First-principles data

- ZnAlAsS in R3m, no. 160: DFT (r2SCAN) calculated density 3.89 g/cm3, E_compound − E_competing phases 3 meV atom⁻¹, crystal binding energy relative to isolated atoms 3.52 eV/atom
- P-3m1 Co2AlSi2(01-11) on P4mm BaTiO3(100): r2SCAN+rVV10 (remark: this method failed a lab check: work of separation) interfacial work of separation 1.60 J/m²
- interface between Tl (0001) and CaF2 (110) (fluorite structure): r2SCAN+rVV10 (remark: this method failed a lab check: a work of adhesion's change between two substrates) interfacial work of separation 0.390 J/m², W_adh (upper limit 2 × metal surface energy) 0.392 J/m², contact angle 99.4 deg
- cubic SrO (100) on top of orthorhombic Gd3GaO6 (110): r2SCAN+rVV10 interfacial work of separation 1.10 J/m², shortest interatomic distance across the interface 2.28 Å, interface dipole -0.435 eV
- cementite-type Cr3C (001) on top of orthorhombic Ba2ZnAs2 (110): r2SCAN+rVV10 (remark: this method failed a lab check: work of separation) interfacial work of separation 1.44 J/m²
- cubic K2SiF6 (110)/cubic TiPtSn (110) stack: r2SCAN+rVV10 with HSE06 band edges barrier height for holes going from K2SiF6 to TiPtSn -6.80 eV, barrier height for electrons going from TiPtSn to K2SiF6 2.20 eV
- hexagonal Zr (0001) on top of mullite-type Bi2Al4O9 (100): r2SCAN+rVV10 (remark: this method failed a lab check: work of separation) interfacial work of separation 3.55 J/m²
- tetragonal TaMoN (001) on top of cubic TiC (100), fit 2: r2SCAN+rVV10 interfacial work of separation 1.58 J/m², shortest interatomic distance across the interface 2.34 Å, work function of TaMoN minus that of TiC -1.90 eV